Calculated properties

r2SCAN + SOC gives holes in In2GeTe4 (space group I-42m) (remark: The undoped crystal's own electrons and holes change the coefficient by 10 μV/K or more up to 10¹⁹ per cm³ at 300 K, up to 10²⁰ at 600 K and up to 10²⁰ at 900 K, and the second set's often at heavier doping and lower temperature too. Those values, of which some even have their sign reversed, hang on the gap, and on giving electrons and holes the same relaxation time. r2SCAN usually makes a gap too narrow. HSE06 gives these bands a gap of 0.29 eV) a S at carrier concentration 1e+18 cm⁻³ and T = 300 K of -19 μV K⁻¹, a S at carrier concentration 1e+19 cm⁻³ and T = 300 K of 118 μV K⁻¹, a S at carrier concentration 1e+20 cm⁻³ and T = 300 K of 167 μV K⁻¹ and a S at carrier concentration 1e+21 cm⁻³ and T = 300 K of 37 μV K⁻¹.
HSE06 + SOC predicts that hole carriers in La2 O7 Sb1 Sc1 (space group No. 74) has a S at carrier concentration 1e+18 cm⁻³ and T = 300 K of 562 μV K⁻¹, a S at carrier concentration 1e+19 cm⁻³ and T = 300 K of 366 μV K⁻¹, a S at carrier concentration 1e+20 cm⁻³ and T = 300 K of 184 μV K⁻¹ and a S at carrier concentration 1e+21 cm⁻³ and T = 300 K of 73 μV K⁻¹.
r2SCAN + SOC predicts that hole carriers in Mg3 S1 Se2 (space group No. 9) has a S at carrier concentration 1e+18 cm⁻³ and T = 300 K of 627 μV K⁻¹, a S at carrier concentration 1e+19 cm⁻³ and T = 300 K of 431 μV K⁻¹, a S at carrier concentration 1e+20 cm⁻³ and T = 300 K of 247 μV K⁻¹ and a S at carrier concentration 1e+21 cm⁻³ and T = 300 K of 99 μV K⁻¹.
r2SCAN + SOC gives conduction electrons in Al2 Mg1 Se4 (space group No. 166) a S at carrier concentration 1e+18 cm⁻³ and T = 300 K of -299 μV K⁻¹, a S at carrier concentration 1e+19 cm⁻³ and T = 300 K of -126 μV K⁻¹, a S at carrier concentration 1e+20 cm⁻³ and T = 300 K of -87 μV K⁻¹ and a S at carrier concentration 1e+21 cm⁻³ and T = 300 K of -57 μV K⁻¹.
HSE06 + SOC predicts that holes in Ba2PO3N (space group Pnma) has a S at carrier concentration 1e+18 cm⁻³ and T = 300 K of 637 μV K⁻¹, a S at carrier concentration 1e+19 cm⁻³ and T = 300 K of 439 μV K⁻¹, a S at carrier concentration 1e+20 cm⁻³ and T = 300 K of 246 μV K⁻¹ and a S at carrier concentration 1e+21 cm⁻³ and T = 300 K of 84 μV K⁻¹.
HSE06 + SOC gives electrons in Na5ReO6 (space group C2/m) a S at carrier concentration 1e+18 cm⁻³ and T = 300 K of -661 μV K⁻¹, a S at carrier concentration 1e+19 cm⁻³ and T = 300 K of -463 μV K⁻¹, a S at carrier concentration 1e+20 cm⁻³ and T = 300 K of -270 μV K⁻¹ and a S at carrier concentration 1e+21 cm⁻³ and T = 300 K of -107 μV K⁻¹.
r2SCAN + SOC predicts that hole carriers in rock-salt BaTe has a S at carrier concentration 1e+18 cm⁻³ and T = 300 K of 485 μV K⁻¹, a S at carrier concentration 1e+19 cm⁻³ and T = 300 K of 290 μV K⁻¹, a S at carrier concentration 1e+20 cm⁻³ and T = 300 K of 120 μV K⁻¹ and a S at carrier concentration 1e+21 cm⁻³ and T = 300 K of 46 μV K⁻¹.
HSE06 + SOC predicts that conduction electrons in Cu1 O2 Rh1 (space group No. 194) has a S at carrier concentration 1e+18 cm⁻³ and T = 300 K of -586 μV K⁻¹, a S at carrier concentration 1e+19 cm⁻³ and T = 300 K of -389 μV K⁻¹, a S at carrier concentration 1e+20 cm⁻³ and T = 300 K of -198 μV K⁻¹ and a S at carrier concentration 1e+21 cm⁻³ and T = 300 K of -66 μV K⁻¹.
HSE06 predicts that hole carriers in C1 N2 Nd2 O2 (space group No. 164) has a S at carrier concentration 1e+18 cm⁻³ and T = 300 K of 726 μV K⁻¹, a S at carrier concentration 1e+19 cm⁻³ and T = 300 K of 528 μV K⁻¹, a S at carrier concentration 1e+20 cm⁻³ and T = 300 K of 330 μV K⁻¹ and a S at carrier concentration 1e+21 cm⁻³ and T = 300 K of 142 μV K⁻¹.
HSE06 + SOC predicts that conduction electrons in Ag1 B1 S2 (space group No. 122) has a S at carrier concentration 1e+18 cm⁻³ and T = 300 K of -364 μV K⁻¹, a S at carrier concentration 1e+19 cm⁻³ and T = 300 K of -177 μV K⁻¹ and a S at carrier concentration 1e+20 cm⁻³ and T = 300 K of -52 μV K⁻¹.
r2SCAN + SOC gives hole carriers in N2 S1 Zr2 (space group No. 194) (remark: The undoped crystal's own electrons and holes change the coefficient by 10 μV/K or more up to 10¹⁸ per cm³ at 900 K, and the second set's often at heavier doping and lower temperature too. Those values hang on the gap, and on giving electrons and holes the same relaxation time. r2SCAN usually makes a gap too narrow. HSE06 gives these bands a gap of 1.43 eV) a S at carrier concentration 1e+18 cm⁻³ and T = 300 K of 404 μV K⁻¹, a S at carrier concentration 1e+19 cm⁻³ and T = 300 K of 213 μV K⁻¹ and a S at carrier concentration 1e+20 cm⁻³ and T = 300 K of 65 μV K⁻¹.
r2SCAN + SOC gives hole carriers in Be2 F5 Tl1 (space group No. 15) a S at carrier concentration 1e+18 cm⁻³ and T = 300 K of 785 μV K⁻¹, a S at carrier concentration 1e+19 cm⁻³ and T = 300 K of 586 μV K⁻¹, a S at carrier concentration 1e+20 cm⁻³ and T = 300 K of 388 μV K⁻¹ and a S at carrier concentration 1e+21 cm⁻³ and T = 300 K of 190 μV K⁻¹.
r2SCAN + SOC gives conduction electrons in In2 O6 W1 (space group No. 136) a S at carrier concentration 1e+18 cm⁻³ and T = 300 K of -447 μV K⁻¹, a S at carrier concentration 1e+19 cm⁻³ and T = 300 K of -254 μV K⁻¹, a S at carrier concentration 1e+20 cm⁻³ and T = 300 K of -95 μV K⁻¹ and a S at carrier concentration 1e+21 cm⁻³ and T = 300 K of -27 μV K⁻¹.
HSE06 + SOC predicts that conduction electrons in Be1 Hg3 Se4 (space group No. 121) has a S at carrier concentration 1e+18 cm⁻³ and T = 300 K of -174 μV K⁻¹ and a S at carrier concentration 1e+19 cm⁻³ and T = 300 K of -54 μV K⁻¹.
HSE06 + SOC predicts that hole carriers in Ga2 Mg1 O6 Ti1 (space group No. 146) has a S at carrier concentration 1e+18 cm⁻³ and T = 300 K of 710 μV K⁻¹, a S at carrier concentration 1e+19 cm⁻³ and T = 300 K of 512 μV K⁻¹, a S at carrier concentration 1e+20 cm⁻³ and T = 300 K of 323 μV K⁻¹ and a S at carrier concentration 1e+21 cm⁻³ and T = 300 K of 173 μV K⁻¹.
HSE06 + SOC predicts that conduction electrons in O8 Rb1 S2 Sc1 (space group No. 164) has a S at carrier concentration 1e+18 cm⁻³ and T = 300 K of -562 μV K⁻¹, a S at carrier concentration 1e+19 cm⁻³ and T = 300 K of -365 μV K⁻¹, a S at carrier concentration 1e+20 cm⁻³ and T = 300 K of -178 μV K⁻¹ and a S at carrier concentration 1e+21 cm⁻³ and T = 300 K of -36 μV K⁻¹.
r2SCAN + SOC gives hole carriers in ordered Hg0.5Zn0.5Se0.5S0.5 (space group No. 160) (remark: The undoped crystal's own electrons and holes change the coefficient by 10 μV/K or more up to 10¹⁸ per cm³ at 600 K and up to 10¹⁹ at 900 K, and the second set's often at heavier doping and lower temperature too. Those values hang on the gap, and on giving electrons and holes the same relaxation time. r2SCAN usually makes a gap too narrow. HSE06 gives these bands a gap of 1.18 eV) a S at carrier concentration 1e+18 cm⁻³ and T = 300 K of 522 μV K⁻¹, a S at carrier concentration 1e+19 cm⁻³ and T = 300 K of 328 μV K⁻¹, a S at carrier concentration 1e+20 cm⁻³ and T = 300 K of 157 μV K⁻¹ and a S at carrier concentration 1e+21 cm⁻³ and T = 300 K of 59 μV K⁻¹.
HSE06 + SOC gives conduction electrons in Bi1 Cl2 Cu1 S1 (space group No. 63) a S at carrier concentration 1e+18 cm⁻³ and T = 300 K of -522 μV K⁻¹, a S at carrier concentration 1e+19 cm⁻³ and T = 300 K of -326 μV K⁻¹, a S at carrier concentration 1e+20 cm⁻³ and T = 300 K of -144 μV K⁻¹ and a S at carrier concentration 1e+21 cm⁻³ and T = 300 K of -32 μV K⁻¹.
HSE06 + SOC predicts that holes in ZnVAsO6 (space group P-31c) has a S at carrier concentration 1e+18 cm⁻³ and T = 300 K of 730 μV K⁻¹, a S at carrier concentration 1e+19 cm⁻³ and T = 300 K of 532 μV K⁻¹, a S at carrier concentration 1e+20 cm⁻³ and T = 300 K of 333 μV K⁻¹ and a S at carrier concentration 1e+21 cm⁻³ and T = 300 K of 138 μV K⁻¹.
r2SCAN + SOC gives holes in MgRuSn4 (space group I4/mcm) (remark: The undoped crystal's own electrons and holes change the coefficient by 10 μV/K or more up to 10²¹ per cm³ at 300 K, up to 10²¹ at 600 K and up to 10²¹ at 900 K, and the second set's often at heavier doping and lower temperature too. Those values, of which some even have their sign reversed, hang on the overlap, and on giving electrons and holes the same relaxation time. HSE06 gives these bands no gap) a S at carrier concentration 1e+18 cm⁻³ and T = 300 K of -1 μV K⁻¹, a S at carrier concentration 1e+19 cm⁻³ and T = 300 K of -1 μV K⁻¹, a S at carrier concentration 1e+20 cm⁻³ and T = 300 K of 3 μV K⁻¹ and a S at carrier concentration 1e+21 cm⁻³ and T = 300 K of 9 μV K⁻¹.
HSE06 + SOC gives holes in Ba2SnSbP (space group P21/m) a S at carrier concentration 1e+18 cm⁻³ and T = 300 K of 415 μV K⁻¹, a S at carrier concentration 1e+19 cm⁻³ and T = 300 K of 322 μV K⁻¹, a S at carrier concentration 1e+20 cm⁻³ and T = 300 K of 136 μV K⁻¹ and a S at carrier concentration 1e+21 cm⁻³ and T = 300 K of 15 μV K⁻¹.
HSE06 + SOC predicts that hole carriers in Ag2 Ge1 Hg1 S4 (space group No. 7) has a S at carrier concentration 1e+18 cm⁻³ and T = 300 K of 527 μV K⁻¹, a S at carrier concentration 1e+19 cm⁻³ and T = 300 K of 335 μV K⁻¹, a S at carrier concentration 1e+20 cm⁻³ and T = 300 K of 176 μV K⁻¹ and a S at carrier concentration 1e+21 cm⁻³ and T = 300 K of 66 μV K⁻¹.
HSE06 + SOC gives hole carriers in Ba1 F8 In2 (space group No. 12) (remark: The holes are so heavy that they may hop rather than move in bands, which the calculation assumes) a S at carrier concentration 1e+18 cm⁻³ and T = 300 K of 756 μV K⁻¹, a S at carrier concentration 1e+19 cm⁻³ and T = 300 K of 558 μV K⁻¹, a S at carrier concentration 1e+20 cm⁻³ and T = 300 K of 360 μV K⁻¹ and a S at carrier concentration 1e+21 cm⁻³ and T = 300 K of 162 μV K⁻¹.
HSE06 + SOC predicts that electrons in Na3VOS3 (space group Cmc21) has a S at carrier concentration 1e+18 cm⁻³ and T = 300 K of -678 μV K⁻¹, a S at carrier concentration 1e+19 cm⁻³ and T = 300 K of -480 μV K⁻¹, a S at carrier concentration 1e+20 cm⁻³ and T = 300 K of -285 μV K⁻¹ and a S at carrier concentration 1e+21 cm⁻³ and T = 300 K of -110 μV K⁻¹.
HSE06 + SOC predicts that conduction electrons in Ge3 S4 Sr1 (space group No. 6) has a S at carrier concentration 1e+18 cm⁻³ and T = 300 K of -421 μV K⁻¹, a S at carrier concentration 1e+19 cm⁻³ and T = 300 K of -227 μV K⁻¹ and a S at carrier concentration 1e+20 cm⁻³ and T = 300 K of -58 μV K⁻¹.
HSE06 + SOC gives hole carriers in Ag2 La2 O2 S1 Se1 (space group No. 99) a S at carrier concentration 1e+18 cm⁻³ and T = 300 K of 465 μV K⁻¹, a S at carrier concentration 1e+19 cm⁻³ and T = 300 K of 274 μV K⁻¹, a S at carrier concentration 1e+20 cm⁻³ and T = 300 K of 129 μV K⁻¹ and a S at carrier concentration 1e+21 cm⁻³ and T = 300 K of 48 μV K⁻¹.
r2SCAN + SOC predicts that conduction electrons in Na1 S2 Sm1 (space group No. 166) has a S at carrier concentration 1e+18 cm⁻³ and T = 300 K of -531 μV K⁻¹, a S at carrier concentration 1e+19 cm⁻³ and T = 300 K of -335 μV K⁻¹, a S at carrier concentration 1e+20 cm⁻³ and T = 300 K of -153 μV K⁻¹ and a S at carrier concentration 1e+21 cm⁻³ and T = 300 K of -42 μV K⁻¹.
r2SCAN + SOC predicts that conduction electrons in Ag1 Al1 O8 S2 (space group No. 12) has a S at carrier concentration 1e+18 cm⁻³ and T = 300 K of -431 μV K⁻¹, a S at carrier concentration 1e+19 cm⁻³ and T = 300 K of -238 μV K⁻¹, a S at carrier concentration 1e+20 cm⁻³ and T = 300 K of -83 μV K⁻¹ and a S at carrier concentration 1e+21 cm⁻³ and T = 300 K of -19 μV K⁻¹.
HSE06 + SOC predicts that hole carriers in cubic CaF2 has a S at carrier concentration 1e+18 cm⁻³ and T = 300 K of 748 μV K⁻¹, a S at carrier concentration 1e+19 cm⁻³ and T = 300 K of 550 μV K⁻¹, a S at carrier concentration 1e+20 cm⁻³ and T = 300 K of 354 μV K⁻¹ and a S at carrier concentration 1e+21 cm⁻³ and T = 300 K of 170 μV K⁻¹.
HSE06 + SOC predicts that hole carriers in Ca2 Ge1 O4 (space group No. 70) has a S at carrier concentration 1e+18 cm⁻³ and T = 300 K of 649 μV K⁻¹, a S at carrier concentration 1e+19 cm⁻³ and T = 300 K of 452 μV K⁻¹, a S at carrier concentration 1e+20 cm⁻³ and T = 300 K of 262 μV K⁻¹ and a S at carrier concentration 1e+21 cm⁻³ and T = 300 K of 120 μV K⁻¹.
HSE06 + SOC gives conduction electrons in Al1 Co2 Sb1 Ta2 (space group No. 122) a S at carrier concentration 1e+18 cm⁻³ and T = 300 K of -569 μV K⁻¹, a S at carrier concentration 1e+19 cm⁻³ and T = 300 K of -373 μV K⁻¹, a S at carrier concentration 1e+20 cm⁻³ and T = 300 K of -190 μV K⁻¹ and a S at carrier concentration 1e+21 cm⁻³ and T = 300 K of -57 μV K⁻¹.
r2SCAN + SOC gives hole carriers in Ba4 O3 (space group No. 215) (remark: The undoped crystal's own electrons and holes change the coefficient by 10 μV/K or more up to 10¹⁸ per cm³ at 300 K, up to 10¹⁹ at 600 K and up to 10²⁰ at 900 K, and the second set's often at heavier doping and lower temperature too. Those values, of which some even have their sign reversed, hang on the gap, and on giving electrons and holes the same relaxation time. r2SCAN usually makes a gap too narrow. HSE06 gives these bands a gap of 0.46 eV) a S at carrier concentration 1e+18 cm⁻³ and T = 300 K of 517 μV K⁻¹, a S at carrier concentration 1e+19 cm⁻³ and T = 300 K of 342 μV K⁻¹, a S at carrier concentration 1e+20 cm⁻³ and T = 300 K of 161 μV K⁻¹ and a S at carrier concentration 1e+21 cm⁻³ and T = 300 K of 62 μV K⁻¹.